## tetragonal Pt2Pd2SeS3 [P-4m2, #115]
r2SCAN+rVV10 results
E_form: -0.4 eV atom⁻¹

## Zr3Cu2As2Te2 [P-3m1]
DFT (PBEsol) results
E_form: -0.6 eV atom⁻¹

## CsTi2Se3S [R-3m]
DFT (PBE) results
E_form: -1.3 eV atom⁻¹

## Rb3TaS4 [I-43m]
r2SCAN+rVV10 results
E_form: -1.4 eV atom⁻¹